Simulation summary

According to DFT (r2SCAN), AlGaAg₂O₄ (Pnnm, No. 58) has a mean electron effective mass of 0.42 m_e.
At the hybrid DFT (HSE06) level, Al₆PAs₂Sb₃ (P3m1, No. 156) shows a mean electron effective mass of 0.17 m_e.
According to DFT (r2SCAN), Na₂K₄PSb (P6̄m2, No. 187) has a mean electron effective mass of 0.17 m_e.
At the mTASK level, Mg₂CaNAs (P4/mmm, No. 123) shows a mean electron effective mass of 0.15 m_e.
At the LAK level, ordered GeSe₀.₅Te₀.₅ (R3m, No. 160) (remark: doubtful: the gap is so narrow that the bands may be inverted) shows a mean electron effective mass of 0.23 m_e.
According to DFT (r2SCAN), LaAgTe2 (P212121) has a mean electron effective mass of 0.75 m_e.
According to DFT (PBEsol), Cd4HgS5 (R3m) has a mean electron effective mass of 0.07 m_e.
According to rVV10, TaCsOBrF₃ (P1, No. 1) (remark: doubtful) has a mean electron effective mass of 1.83 m_e.
At the DFT (PBEsol) level, SnC₂N₄ (Pn3̄m, No. 224) shows a mean electron effective mass of 1.26 m_e.
At the DFT (r2SCAN) level, Ga₂CdSiO₆ (R3, No. 146) shows a mean electron effective mass of 0.27 m_e.
According to r2SCAN+D3(BJ)-ATM, Al₂GaLuS₆ (R3m, No. 160) has a mean electron effective mass of 0.30 m_e.
According to SCAN, Al₂Ag₂Se₃Te (C2, No. 5) has a mean electron effective mass of 0.15 m_e.
According to DFT (PBEsol), ZnNaKTe₂ (I4̄m2, No. 119) has a mean electron effective mass of 0.14 m_e.
At the DFT (PBEsol) level, CdK₂BrCl₃ (Cm, No. 8) shows a mean electron effective mass of 0.39 m_e.
According to DFT (PBEsol), HgCu₂BrCl₂I (P1, No. 1) has a mean electron effective mass of 0.19 m_e.
At the DFT (r2SCAN) level, CaSr₂Sb₂ (Cmc2₁, No. 36) shows a mean electron effective mass of 0.36 m_e.